Computed values

- CsY2TlSe4 (P-6m2): r2SCAN mean electron mass 0.69 electron masses
- CaGaAlS4 (Cmcm): r2SCAN+rVV10 mean electron mass 0.49 electron masses
- SrGaTaO5 (C2/c): r2SCAN mean electron mass 0.75 electron masses
- LiTiRhGe (F-43m): PBEsol mean electron mass 0.78 electron masses
- SrPdCl4 (I4/mcm): r2SCAN mean electron mass 0.74 electron masses
- CsK3RbF5 (Cm): r2SCAN mean electron mass 0.50 electron masses
- Cs2Na2OAt2 (I4/mmm): r2SCAN mean electron mass 0.28 electron masses
- Ag2CdSnBr6 (R3): AM05 (remark: doubtful) mean electron mass 1.08 electron masses
- Pb7S3Se4 (R3m): optPBE-vdW (remark: doubtful) mean electron mass 0.13 electron masses
- Li2SnO3 (Cmc21): mBJ mean electron mass 0.65 electron masses
- Al4NAs2P (R3m): HSE06 mean electron mass 0.17 electron masses
- NaAgF2 (P21/m): HISS (remark: doubtful) mean electron mass 0.61 electron masses